Simulation summary

DFT-PBEsol gives the (111) surface of Cu2O (space group Pn-3m) (7.4 Å film) an electron affinity of 4.3 eV. Experiment gives Cu2O (cuprite, Pn-3m) an electron affinity of 3.1 eV (300 K, approximate value). DFT (r2SCAN) gives the layered hexagonal AlN (101̄0) surface (17.2 Å thin film) an electron affinity of 2.4 eV. In the lab, AlN (P63mc) shows an electron affinity of 1.9 eV. DFT-PBE gives a neutral Se-on-Te antisite (site 5 of 5) in a sheet of Bi3Sb3Se4Te5 (30-atom cell) (remark: doubtful) an electron affinity of 4.5 eV. DFT-PBE gives the ordered CdS₀.₅Se₀.₅ (112̄0) surface (space group R3̄m, No. 166) (8.0 Å thin film) an electron affinity of 4.9 eV. HSE06@PBE predicts that a sheet of ordered InSe₀.₅S₀.₅ (space group P6₃mc, No. 186) (1 ML) (remark: doubtful) has an electron affinity of 4.3 eV. hybrid DFT (HSE06) predicts that a sheet of ScSbSTe2 (remark: doubtful) has an electron affinity of 3.2 eV. DFT-PBEsol gives the (010) surface of GaAlAs2 (space group Cm) (10.0 Å film) an electron affinity of 4.0 eV. DFT-PBEsol gives the InTl₂GaSe₄ (110) surface (space group P2/m, No. 10) (6.8 Å thin film) an electron affinity of 4.2 eV. DFT-PBE gives the ordered GeS₀.₂Te₀.₈ (010) surface (space group Cm, No. 8) (8.1 Å thin film) an electron affinity of 4.0 eV. DFT-PBEsol gives the Ba₃In₂O₆ (101) surface (space group I4/mmm, No. 139) (12.4 Å thin film) an electron affinity of 3.5 eV. DFT (LDA) predicts that the hexagonal Na₃Bi (0001) surface (space group P6₃/mmc, No. 194) (9.6 Å thin film) has an electron affinity of 2.4 eV. DFT-PBEsol predicts that a sheet of PtSSe (remark: doubtful) has an electron affinity of 4.8 eV. TPSS gives a sheet of SnPtSSe₃ (remark: doubtful) an electron affinity of 4.8 eV. DFT (LDA) predicts that the Cs₂CaZnBr₆ (110) surface (space group Fm3̄m, No. 225) (15.7 Å thin film) has an electron affinity of 4.2 eV. revTPSS gives the (0001) surface of trigonal Te (space group P3121) (6.0 Å film) an electron affinity of 5.1 eV. When Te (P3121) is measured, the electron affinity is 4.6 eV. DFT-PBEsol predicts that the Ta₂O₅ (010) surface (space group Pmmn, No. 59) (19.5 Å thin film) has an electron affinity of 4.7 eV. As measured, Ta2O5 (phase not stated) has an electron affinity of 3.3 eV. DFT-PBEsol predicts that the CdZn₂S₂Se (100) surface (space group I4̄m2, No. 119) (4.0 Å thin film) has an electron affinity of 3.6 eV. r2SCAN+rVV10 predicts that a sheet of Sn₃PbO₄ (remark: doubtful) has an electron affinity of 2.7 eV. DFT-PBE predicts that the Ge₂BiSbTe₅ (010) surface (space group Cm, No. 8) (12.1 Å thin film) has an electron affinity of 4.1 eV. HSE06@PBE predicts that a sheet of α-MgCl2 (space group R-3m) (3 layers) has an electron affinity of 1.9 eV. DFT (r2SCAN) predicts that the (11-20) surface of AlBN2 (space group P3m1) (4.3 Å film) has an electron affinity of 2.7 eV. HSE06@PBE predicts that the (010) surface of Ge2STe (space group Cm) (4.0 Å film) has an electron affinity of 3.7 eV. DFT (r2SCAN) gives the (010) surface of TaNbO5 (space group Cm) (9.6 Å film) an electron affinity of 4.0 eV. PBE0@PBE gives the KInS₂ (112̄0) surface (space group R3̄m, No. 166) (5.9 Å thin film) an electron affinity of 2.2 eV. PBE0@PBE gives the hexagonal CdS (101̄0) surface (7.3 Å thin film) an electron affinity of 3.8 eV. When CdS (P63mc) is measured, the electron affinity is 4.5 eV. DFT-PBEsol predicts that the TiO₂ (010) surface (space group Pnma, No. 62) (5.7 Å thin film) has an electron affinity of 4.5 eV. Experimentally, TiO2 (phase not stated) has an electron affinity of 3.9 eV. revPBE predicts that the Li₂AgCl₃ (010) surface (space group Immm, No. 71) (5.2 Å thin film) has an electron affinity of 2.6 eV. DFT-PBEsol predicts that the InGaAlP₃ (112̄0) surface (space group P3m1, No. 156) (5.9 Å thin film) has an electron affinity of 5.0 eV. DFT (LDA) predicts that the ferroelectric LiNbO₃ (112̄0) surface (space group R3c, No. 161) (5.1 Å thin film) has an electron affinity of 3.4 eV. When LiNbO3 (R3c) is measured, the electron affinity is 1.5 eV. revTPSS gives a sheet of ordered Sb₂Se₁.₅Te₁.₅ an electron affinity of 4.8 eV. DFT (r2SCAN) gives the (100) surface of ZrO2 (space group Pca21) (7.8 Å film) an electron affinity of 3.6 eV. As measured, ZrO2 (phase not stated) has an electron affinity of 2.5 eV. LAK predicts that the SnPbS₂ (110) surface (space group P4/mmm, No. 123) (8.8 Å thin film) has an electron affinity of 3.2 eV.